HSE06 gives CaO₂ in Immm, #71 a calculated band gap of 4.06 eV.